DFT results

At the r2SCAN level, Y2NiAu (No. 38) shows a bulk modulus of 87 GPa.